Calculated properties

gaseous SiF3(Me-amd), name: (N,N'-dimethylacetamidinato)trifluorosilane by binary-encounter-Bethe (BEB) theory on Hartree-Fock orbitals with an ωB97M-V threshold (remark: not checked against measurements) => Maxwellian-averaged ionization rate coefficient at an electron temperature of 2 eV 2.5e-16 m³/s, Maxwellian-averaged ionization rate coefficient at an electron temperature of 3 eV 2e-15 m³/s, Maxwellian-averaged ionization rate coefficient at an electron temperature of 5 eV 1.4e-14 m³/s, Maxwellian-averaged ionization rate coefficient at an electron temperature of 10 eV 9e-14 m³/s
a shorted capacitor of tetragonal (P4mm) BaTiO3 (001) between Pt(001) electrodes, 17 cation planes thick, ending in BaO, at -2% biaxial strain, fcc Pt strained to fit the film, abrupt single-domain model, planes counted from the interface that the polarization points away from by r2SCAN+rVV10 (remark: not checked against measurements) => polar cation–anion offset (out of plane, cation plane no. 7) 0.22 Å, polar cation–anion offset (out of plane, cation plane no. 8) 0.21 Å, polar cation–anion offset (out of plane, cation plane no. 9) 0.22 Å, polar cation–anion offset (out of plane, cation plane no. 10) 0.21 Å, polar cation–anion offset (out of plane, cation plane no. 11) 0.21 Å, polar cation–anion offset (out of plane, cation plane no. 12) 0.21 Å
a-Al2O3 with OH coverage of 7.2 nm⁻², intact adsorbed NbCl5, coverage = 0.90/nm2 by r2SCAN on r2SCAN+rVV10 geometries (remark: one small patch, and a learned potential made the glass; the surface is metastable, as it has a lower form) => vacuum level with the adsorbate relative to that of the adsorbate-free surface 0.81 eV
polar orthorhombic HfO2 with Si substituting for 6.25% of the cations, (111)-oriented film, ε = -2% (biaxial), one Hf30Si2O64 special quasirandom structure, monodomain, x1 along the long cell axis, x3 along P referenced to fluorite by r2SCAN+rVV10 (remark: not checked against measurements) => C44 91 GPa, C55 53 GPa, C66 117 GPa
amorphous InGaZnO_x (In/Ga/Zn molar ratio 1/1/2), O atom (bonded to 1 In, 1 Ga and 2 Zn at 1.95 to 2.27 Å), undefected host, quenched structure no. 1 by r2SCAN with semicore states (remark: such values missed their lab check; a learned potential made the glass) => C_Q(¹⁷O) 2.43 MHz
surface reaction HCOOH_ads → CHOH_ads + O_ads on Ru(0001) with 9.8 × 10¹⁴ cm⁻² of preadsorbed CO, surface cell area 1.02 nm² by optB88-vdW//rev-vdW-DF2 (remark: the same calculation in rev-vdW-DF2 missed its lab check on clean surfaces' barriers; any barrier to entering the layer is left out) => apparent activation energy relative to the gas-phase reactant 0.28 eV
the gas-phase protolysis SiH3N(CH3)2 + CH3OH → SiH3OCH3 + HN(CH3)2 by ωB97X-D3(BJ) => entropy of the singlet transition state relative to the separated reactants at 298 K and 1 bar -170.6 J/(mol K), change in zero-point energy on going from the free reactants to the singlet transition state -1.9 kJ/mol
gallium zinc oxide (amorphous, 1 Ga per 2 Zn), O atom (neighbours Ga at 1.84 Å (which has 4 O), Zn at 1.94 Å (4 O), Zn at 2.04 Å (4 O); 2.88 Å from the defect) at an O vacancy (charge +1; the missing O was bonded to 1 Ga and 2 Zn; nearest metals Ga at 1.7 Å, Zn at 2.0 Å, Zn at 2.3 Å, Ga at 3.2 Å and Ga at 3.5 Å) by LAK on r2SCAN geometries (remark: a learned potential made the glass; this form is never the stable one in HSE06) => s-orbital spin population in the atom's PAW sphere 0.008 electrons, p-orbital spin population in the atom's PAW sphere 0.049 electrons
beta-Si3N4 in P63/m, Os on Si's site, net spin 1 μB at charge -3 and 2 μB at charge -4 by HSE06 (remark: one charge is never the lowest (negative U); the spin is unsure; an unsure charge correction; such energies were too low in their lab check) => vertical absorption energy for exciting an electron from the defect at charge -4 to the conduction band 1.92 eV, vertical emission energy for radiative hole capture at charge state -4 3.85 eV
YPtIn in P-62m, r2SCAN structure by r2SCAN+SOC => areal ballistic conductance for transport normal to the (0001) plane 0.531 ×10¹⁵ S/m², areal ballistic conductance for transport normal to the (10-10) plane 0.299 ×10¹⁵ S/m², areal ballistic conductance for transport normal to the (11-20) plane 0.302 ×10¹⁵ S/m², areal ballistic conductance for transport normal to the (10-11) plane 0.515 ×10¹⁵ S/m²
bare NiAl(110) surface, Mo atom (bonded to 6 F, and to Ni of the surface) of intact adsorbed MoF6, coverage = 1.08/nm2 by r2SCAN ΔSCF on r2SCAN+rVV10 geometries (remark: not checked against measurements; partly dissociated, with a bond stretched by over 18%; about the mean of a spin-split line; less sure for a transition metal in a compound) => XPS chemical shift of Mo 3d5/2 vs. Mo bonded to 6 F in MoF6(g) (adsorbate-free surface work function added) -9.08 eV, initial-state Mo 3d5/2 binding energy shift (vs. Mo bound to 6 F in gaseous MoF6, work function of the adsorbate-free surface added) -4.19 eV, screening contribution to the Mo 3d5/2 binding energy shift with respect to Mo bound to 6 F in gaseous MoF6, with the work function of the adsorbate-free surface added -4.89 eV
gas-phase reaction LaCp3(PMe3) → LaCp3 + PMe3 by ωB97M(2)//PBE0-D3(BJ) (remark: not checked against measurements) => BDE at 298 K 90.1 kJ/mol
dimerized Si(100) (2×1) with a monolayer of Cl, one on each dimer atom, surface Cl atom (bonded to Si; 1.1 Å below the adsorbate-free surface's top heavy atom) beside intact adsorbed 1,3-dimethylimidazol-2-ylidene, coverage = 0.85/nm2 by r2SCAN+rVV10 (remark: a bond of the surface opens) => internuclear distance of the chlorine-silicon bond 2.45 Å
N on O's site in a stack of amorphous SiO2 between W(110) electrodes with 1.8 more O per nm², 1.3 Å from the electrode's outer plane at interface 1, at a site bonded to 1 Si + 2 W, 8.8×10¹³ per cm² by LAK (remark: one site in one model; unstable Bader basins) => number of electrons transferred from the defect to the electrode (Bader) -0.42, Bader charge of the N atom -1.90 e
bare W(110) surface, reaction Hf(OtBu)4 → C16H35HfO4* + H* (by C-H scission; Hf(OtBu)4 = tetrakis(tert-butoxo)hafnium), 1.48 nm² surface unit cell, gas-phase pressure of 10 Pa by transition-state theory on rev-vdW-DF2//r2SCAN+rVV10 (remark: this method missed its lab check on sticking probabilities) => log10 of the site-normalised net rate (s⁻¹) at 150 °C, parallel reactions not considered 4.1, log10 of the site-normalised net rate (s⁻¹) at 250 °C, parallel reactions not considered 4.0, log10 of the site-normalised net rate (s⁻¹) at 350 °C, parallel reactions not considered 4.0, log10 of the site-normalised net rate (s⁻¹) at 450 °C, parallel reactions not considered 4.0
a-InGaZnO4, O atom (bonded to 1 In, 1 Ga and 1 Zn; to 1 In, 2 Ga and 1 Zn without the defect; 3.74 Å from the defect) at interstitial H (charge -1; as a hydroxyl; nearest metals Zn at 2.4 Å, Ga at 2.5 Å, Ga at 2.7 Å, Zn at 2.9 Å and Zn at 2.9 Å) by r²SCAN (remark: such values missed their lab check; a learned potential made the glass; it may ionize in a larger cell; metals trap two of the electrons, and in HSE06 such forms are almost never as stable as charge +1; the sign means little, as η is near 1) => C_Q(¹⁷O) -3.28 MHz, asymmetry parameter of the nuclear quadrupole interaction 0.98
anatase TiO2 with 7 Sn for Ti in 8 formula units, one quasi-random cell, stress-free, space group P-42m by PBEsol (remark: not checked against measurements) => lowest optical phonon frequency at q = 0 (24-atom cell, no non-analytic correction) 51 cm-1, max. optical phonon freq. at Γ (24-atom cell, no NAC) 745 cm-1
α-quartz SiO2 in P3221, Au on Si's site, charge +1, spin 1, about C1 symmetry by DD-PBE0 on HSE06 geometries => sum of Au atomic spin populations 0.36 electrons, sum of O atomic spin populations 1.66 electrons, sum of Si atomic spin populations -0.03 electrons
amorphous HfO2 with 6.7×10¹⁴ OH/cm², inhibitor layer of methanethiol (bound by MeSH + OH* → CH3S* + H2O), 1.19 nm² supercell by optB88-vdW//r2SCAN+rVV10 (remark: r2SCAN+rVV10 missed its lab check on layers' densities and losses; one patch of a glass that a learned potential made) => θ_sat, until sites run out or further molecules gain over 0.5 eV less than the first 3.3 molecules per nm²
h-BN in P63/mmc, Sn on B's site by r2SCAN+rVV10 with HSE06 band edges (remark: this method missed its lab check) => most positive stable charge 1 e, q_min (lowest stable charge state) -1 e
a-SiOCN containing 11 at.% H (Si40O40N18C10H14 cell), one HCl molecule, at one cell's bottleneck, in a ring of 8 Si, 1 C, 2 N and 5 O atoms, centred 2.19 Å from the nearest atom of the undisturbed glass, closest contact H to H 2.09 Å by r2SCAN on r2SCAN+rVV10 geometries (remark: not checked against measurements; the glass is a bond-switching model; for the intact gas, which may also react with the glass) => permeation barrier (highest point on the lowest-barrier path through the glass, relative to the free gas) 0.74 eV, diffusion energy barrier ΔE_diff (top of the easiest pathway through the glass, with the lowest-energy site as zero) 0.98 eV
clean C54-TiSi2(001), surface Ti atom (bonded to 7 Si, and to Cl and Al of the adsorbate; level with the adsorbate-free surface's top heavy atom) beside intact adsorbed AlCl3, coverage = 0.64/nm2 by PBEsol ΔSCF on r2SCAN+rVV10 geometries (remark: its lab check passed, but had no case like this; the thin slab distorts; the surface is metastable, as it has a lower form; at best metastable, as a reacted form is lower; a bond of the surface opens) => binding energy offset of the titanium 2p3/2 photoemission peak from the substrate's own peak 0.59 eV
CoSi2 in Fm-3m, cubic, CaF2 prototype, biaxial strain ε_xx = ε_yy > 0 with σ_zz = 0, z normal to (111) by r²SCAN => volume strain ε_V at 0.8% in-plane biaxial strain 1.0 %, volume strain ε_V at 2% in-plane biaxial strain 2.6 %, volume strain ε_V at 4% in-plane biaxial strain 5.4 %
4H-CSi in P63mc, hexagonal, point defect Hg_Si, hexagonal Si site, spin moment 3 μB in charge state +1 and 2 μB in charge state 0 by HISS (remark: such values missed their lab check) => vertical emission energy for recombination of a conduction band electron with the defect in charge state +1 2.57 eV, vertical absorption energy for exciting an electron from the defect at charge 0 to the conduction band 3.19 eV, vertical emission energy for radiative hole capture at charge state 0 0.49 eV, vertical hole photoionization energy of the defect in charge state +1 1.11 eV